Simulation summary

GaAs (gallium(III) arsenide) [F4̄3m], Ga on As's site at the Ga core of the 30° Shockley partial, Burgers vector 1/6⟨112⟩, line along ⟨110⟩, glide plane (111), core structure: glide set, with its core atoms paired along the line, one defect per 16.0 Å of line by DFT (r2SCAN) (remark: not checked against measurements) → transition level above the bulk valence band (0/-2, at the core) 0.76 eV, transition level above the bulk valence band (+1/0, in the bulk) 0.05 eV, transition level above the bulk valence band (0/-1, in the bulk) 0.21 eV, transition level above the bulk valence band (-1/-2, in the bulk) 0.52 eV